DFT results

amorphous InGaZnO$_4$ with a low mass density of 5.24 g cm⁻³, Zn atom (bonded to 5 O; 2.49 Å from the defect) at interstitial H (charge +1; as a hydroxyl; nearest metals Ga at 2.4 Å, Zn at 2.5 Å, In at 2.9 Å, Zn at 2.9 Å and Zn at 3.0 Å) | r2SCAN (remark: not checked against measurements; a learned potential made the glass; includes a lasting rearrangement of the glass; without the cell's charged background, about 0.2 eV higher per unit of positive charge; with the core hole its sign may differ) | initial-state Zn 1s binding-energy shift (relative to its element's mean in the defect-free film) 0.48 eV | initial-state Zn 1s binding-energy shift (relative to the same atom without the defect) 0.10 eV
a-In–Ga–Zn–O with cation ratio In:Ga:Zn = 1:1:2, Zn atom (bonded to 4 O; 3.84 Å from the defect) at an O vacancy (charge 0; the missing O was bonded to 1 In, 1 Ga and 2 Zn; nearest metals Zn at 1.6 Å, In at 1.9 Å, Zn at 2.3 Å, Ga at 2.5 Å and Zn at 3.2 Å) | r2SCAN (remark: not checked against measurements; a learned potential made the glass; it may ionize in a larger cell; includes a lasting rearrangement of the glass; with the core hole its sign may differ) | initial-state Zn 1s binding-energy shift (relative to its element's mean in the defect-free film) 0.33 eV | initial-state Zn 1s binding-energy shift (relative to the same atom without the defect) 0.17 eV
amorphous In-Ga-Zn oxide (In:Ga:Zn = 1:3:6), Zn atom (bonded to 5 O; to 4 O without the defect; 2.51 Å from the defect) at interstitial H (charge +1; as a hydroxyl; nearest metals Zn at 2.4 Å, Zn at 2.5 Å, Zn at 2.6 Å, Zn at 2.8 Å and Zn at 2.9 Å) | r2SCAN (remark: not checked against measurements; a learned potential made the glass; includes a lasting rearrangement of the glass; without the cell's charged background, about 0.2 eV higher per unit of positive charge; with the core hole its sign may differ) | initial-state Zn 1s binding-energy shift (relative to its element's mean in the defect-free film) 0.11 eV | initial-state Zn 1s binding-energy shift (relative to the same atom without the defect) -0.48 eV
amorphous In-Zn oxide (In:Zn = 1:1), Zn atom (bonded to 4 O; 3.97 Å from the defect) at an O vacancy holding two H (charge +2; as one H on metal and a hydroxyl; the missing O was bonded to 3 In and 1 Zn; nearest metals Zn at 1.9 Å, In at 2.2 Å, In at 2.2 Å, In at 2.7 Å and Zn at 3.3 Å) | r2SCAN (remark: not checked against measurements; a learned potential made the glass; the structure isn't a minimum in HSE06; without the cell's charged background, about 0.2 eV higher per unit of positive charge; with the core hole its sign may differ) | initial-state Zn 1s binding-energy shift (relative to its element's mean in the defect-free film) -0.06 eV | initial-state Zn 1s binding-energy shift (relative to the same atom without the defect) -0.12 eV
amorphous GaZnO_x (Ga/Zn = 1/5), Zn atom (bonded to 4 O; 3.12 Å from the defect) at interstitial H (charge +1; as a hydroxyl; nearest metals Zn at 2.4 Å, Zn at 2.6 Å, Zn at 2.6 Å, Zn at 3.0 Å and Ga at 3.0 Å) | r2SCAN (remark: not checked against measurements; a learned potential made the glass; without the cell's charged background, about 0.2 eV higher per unit of positive charge; with the core hole its sign may differ) | initial-state Zn 1s binding-energy shift (relative to its element's mean in the defect-free film) 0.16 eV | initial-state Zn 1s binding-energy shift (relative to the same atom without the defect) 0.14 eV
amorphous In-Ga-Zn oxide (In:Ga:Zn = 4:2:3), Zn atom (bonded to 5 O; 3.73 Å from the defect) at an O vacancy holding one H (charge +1; as H on metal; the missing O was bonded to 2 In and 1 Zn; nearest metals In at 2.0 Å, Zn at 2.1 Å, In at 2.1 Å, Ga at 3.5 Å and In at 3.5 Å) | r2SCAN (remark: not checked against measurements; a learned potential made the glass; without the cell's charged background, about 0.2 eV higher per unit of positive charge; with the core hole its sign may differ) | initial-state Zn 1s binding-energy shift (relative to its element's mean in the defect-free film) -0.06 eV | initial-state Zn 1s binding-energy shift (relative to the same atom without the defect) 0.04 eV
a-In–Ga–Zn–O with cation ratio In:Ga:Zn = 1:1:4, Zn atom (bonded to 4 O; 3.97 Å from the defect) at interstitial H (charge +1; as a hydroxyl; nearest metals Zn at 2.3 Å, Zn at 2.5 Å, Zn at 2.5 Å, In at 2.6 Å and Ga at 2.7 Å) | r2SCAN (remark: not checked against measurements; a learned potential made the glass; without the cell's charged background, about 0.2 eV higher per unit of positive charge; with the core hole its sign may differ) | initial-state Zn 1s binding-energy shift (relative to its element's mean in the defect-free film) -0.04 eV | initial-state Zn 1s binding-energy shift (relative to the same atom without the defect) 0.05 eV
amorphous InZnO_x (In/Zn = 1/3), Zn atom (bonded to 4 O; 2.96 Å from the defect) at interstitial H (charge -1; as H on metal; nearest metals Zn at 1.8 Å, Zn at 1.9 Å, In at 2.1 Å, Zn at 2.9 Å and Zn at 3.0 Å) | r2SCAN (remark: not checked against measurements; a learned potential made the glass; usually not the lowest form at this charge; without the cell's charged background, about 0.2 eV higher per unit of positive charge; with the core hole its sign may differ) | initial-state Zn 1s binding-energy shift (relative to its element's mean in the defect-free film) 0.42 eV | initial-state Zn 1s binding-energy shift (relative to the same atom without the defect) 0.14 eV
amorphous In-Ga-Zn oxide (In:Ga:Zn = 5:1:3), Zn atom (bonded to 5 O; 3.55 Å from the defect) at an O vacancy (charge 0; the missing O was bonded to 2 In, 1 Ga and 1 Zn; nearest metals Ga at 1.7 Å, Zn at 1.7 Å, In at 2.5 Å, In at 3.0 Å and Ga at 3.5 Å) | r2SCAN (remark: not checked against measurements; a learned potential made the glass; with the core hole its sign may differ) | initial-state Zn 1s binding-energy shift (relative to its element's mean in the defect-free film) -0.20 eV | initial-state Zn 1s binding-energy shift (relative to the same atom without the defect) -0.23 eV
amorphous InZnO_x (In/Zn = 1/2), Zn atom (bonded to 4 O; 3.94 Å from the defect) at interstitial H (charge -1; as H on metal; nearest metals Zn at 1.6 Å, In at 1.9 Å, Zn at 2.7 Å, Zn at 2.8 Å and Zn at 2.8 Å) | r2SCAN (remark: not checked against measurements; a learned potential made the glass; the structure isn't a minimum in HSE06; usually not the lowest form at this charge; without the cell's charged background, about 0.2 eV higher per unit of positive charge; with the core hole its sign may differ) | initial-state Zn 1s binding-energy shift (relative to its element's mean in the defect-free film) -0.22 eV | initial-state Zn 1s binding-energy shift (relative to the same atom without the defect) -0.20 eV